crystal	symmetry	system	method	remark	result
baddeleyite (ZrO2)	-	(Nb_Zr–F_i) defect complex, charge +1, spin 1/2, about C1 symmetry, nucleus: Zr with 7 O at 2.07 to 2.29 Å and 1 F at 2.25 Å, 2.22 Å from the atom with the most spin	HSE06	a lower, rearranged state exists; the isotropic part is numerically unsure by about 3 MHz; the isotropic part lacks core polarization	⁹¹Zr hyperfine interaction tensor eigenvalue closest to zero 0.73 MHz; A(⁹¹Zr) principal value (middle in magnitude) 4.82 MHz; ⁹¹Zr hyperfine interaction tensor eigenvalue of greatest magnitude 5.41 MHz
hydroxylated wurtzite ZnO(0001) surface with a bridging OH density of 5.6 nm⁻²	-	reaction O-ZnEt* + H2O2 → O-Zn(OEt)* + H2O (oxidant's insertion; following O-H* + ZnEt2 → O-ZnEt* + C2H6; the grafted Zn is bonded to one O and one OH of the surface), cell cross-section 1.08 nm² parallel to the surface	r2SCAN+rVV10	other bonds change too; the polar slab has an unscreened field; the saddle covers only a later part of the step	d(Zn–O) at the TS (bond formed) 1.99 Å; d(C–O) at the TS (bond formed) 2.36 Å; d(H–O) at the TS (bond formed) 1.76 Å; d(Zn–C) at the TS (bond cleaved) 3.05 Å; d(O–O) at the TS (bond cleaved) 2.64 Å; d(O–H) at the TS (bond cleaved) 0.99 Å
gas-phase abstraction Cu(N,N'-diisopropylacetamidinate) + NH2 → Cu(CH3CH(CH3)NC(CH3)NC(CH3)CH3) + NH3	-	iPr-amd: N,N'-diisopropylacetamidinate	ωB97X-D3(BJ)	-	internuclear separation of the reacting C–H bond in the first reactant 1.11 Å; Mayer bond order in reactant 1 of the C–H bond involved in the reaction 0.90; atomic charge of Cu in the first reactant from Hirshfeld population analysis 0.36 e; Hirshfeld atomic charge of the carbon at the reaction centre in the first reactant -0.01 e
ordered Hf0.5Zr0.5O2	Pc, No. 7	(Mg_Hf–V_O) defect complex, ordered alloy, ground-state structure in each charge state	HSE06	its two charges lie on unlike sites or axes; not checked against measurements	ε(2-/-) − Ev 4.53 eV; linear pressure coefficient of ε(-1/-2) − E_VBM -9 meV/GPa; rate of change with pressure of EC − ET for the (-1/-2) level 20 meV/GPa
a-HfO2 on a-InGaZnO4	-	O atom (bonded to 2 Ga at 1.91 to 2.02 Å and 2 In at 2.17 to 2.48 Å; 4.4 Å from the defect's centre; 4.4 Å into the amorphous InGaZnO4 from the interface) at an O vacancy (charge +2; 0.9 Å into the amorphous InGaZnO4 from the interface) in a stack	HSE06 ΔSCF	atoms' shifts narrowly missed their lab check; one small model of the interface; includes a wider rearrangement of the stack	O 1s core-level shift relative to the same atom in the defect-free structure 1.14 eV
NH2/NH-terminated β-Si3N4(0001) (6.0 and 6.0 nm⁻², respectively)	-	etch step (*N)2(*NH)SiF + HCl(g) → (*N)(*NH)SiClF + *NH (HCl breaking the Si-N back bond (to *N)), simulation cell with a 1.50 nm² cross-section parallel to the surface	r2SCAN+rVV10	a proton is already shared or passed in the adsorbed state	change in zero-point energy on adsorption, before reaction 0.16 eV
amorphous Al2O3 on amorphous InGaZnO4	-	O atom (bonded to 1 Ga at 1.97 Å, 1 Zn at 2.09 Å and 2 In at 2.11 to 2.45 Å; 1.2 Å from the defect's centre; 6.8 Å into the amorphous InGaZnO4 from the other interface) at an O vacancy (charge +2; 6.4 Å into the amorphous InGaZnO4 from the interface) in a stack	r2SCAN ΔSCF on HSE06 geometries	atoms' shifts narrowly missed their lab check; one small model of the interface; includes a wider rearrangement of the stack; atoms move off their sites; the defect has rebonded away from its first site	O 1s core-level shift relative to the same atom in the defect-free structure 1.15 eV
RuCl2(CO)3* → RuCl(CO)3* + Cl* on Ru(0001) already carrying 3.9 × 10¹⁴ C2H5/cm²	-	1.02 nm² of surface per periodic cell	r2SCAN+rVV10//rev-vdW-DF2	the same calculation in rev-vdW-DF2 missed its lab check on clean surfaces' barriers; the saddle has no imaginary mode on a rigid slab; the layer rearranges into a higher form than its reference, and a lower one may exist	Ea from the adsorbed reactant 0.34 eV; transition-state energy referenced to the vapor-phase reactant -4.40 eV; difference in gas-referenced transition-state energy between the covered and clean surfaces (covered − clean) 0.96 eV